formula & method & remark & bond strength (BDE, 0 K) [eV] \\
\hline
Ru(N$_2$)(g) dissociating to Ru(g) and N$_2$(g) & PBE0-D3(BJ)//ωB97X-D3(BJ) & not checked against measurements; an atom's spin-orbit lowering may be too small & 0.69 \\
gas-phase dissociation HfCpCl → HfCp + Cl & r2SCAN-D4//ωB97X-D3(BJ) & not checked against measurements; a ground state's spin is unsure & 5.58 \\